First-principles data

Cu4Si4As4SeS3 (R3m); DFT-HSE06; calculated energy gap 0.89 eV
B11C12N9 (Pm); DFT-r2SCAN; cell volume per atom 9.3 Å3/atom
K-Cu-Ag compound KCu14Ag3 (P-3m1); DFT-r2SCAN; cell volume per atom 16.6 Å3/atom
Hf2Se3 (hafnium selenide) (Fddd), (001) surface; DFT-r2SCAN; surface energy σ 0.54 J m-2
Mo-Be compound MoBe2 (Fd-3m); DFT-r2SCAN; mass per unit volume 6.09 g/cm³; formation energy with respect to competing phases -107 meV per atom; cohesive energy per atom 4.74 eV atom⁻¹; DOS at E_F 0.16 per eV per atom [lab value: MoBe2 (P63/mmc): density 6.058 g/cm³ (X-ray density)]
Nb2Mo2MnBeAlSi (Ima2); DFT-r2SCAN; bulk modulus 186 GPa
ScCo3Al6Si2 (scandium cobalt aluminum silicide) (P6/mmm); DFT-r2SCAN; maximum on-site magnetic moment 0.56 Bohr magnetons; spontaneous magnetization 0.01 T; spin polarization ratio at the Fermi energy (absolute value) 9 %; magnetic energy difference ΔE = E_other − E_FM (lowest-energy other order) -8 meV per magnetic atom
Ni7CoOSe15 (P1); DFT-r2SCAN; magnetization M 0.00 Bohr magnetons per atom
PaVO5 (Pma2), neutral O vacancy; DFT-r2SCAN; change in net magnetic moment per vacancy 2 Bohr magnetons
Ti3IrO (titanium iridium oxide) (Cmcm); DFT-r2SCAN; formation energy per atom -1.60 eV atom⁻¹
Ni7Co2O10 (nickel cobalt oxide) (P-1); r2SCAN+U; magnetization M 0.00 Bohr magnetons per atom
CsBaSb (Pnma); r2SCAN+rVV10; bulk modulus 19 GPa